Compound; Space group; System; Method; Remark; Frequency below which phonons contribute 50% of κ_L [THz]; Phonon mean free path at 50% cumulative thermal conductivity [nm]
monoclinic HfO2; P21/c; Ti on Hf's site, neutral, 1e20 defects/cm³, 300 K, relaxation-time approximation; PBEsol (partly with r2SCAN force constants) + T-matrix and Boltzmann transport; "the same calculation in r2SCAN missed its lab check; the host's anharmonic force constants fit less well than usual"; 2.2; 42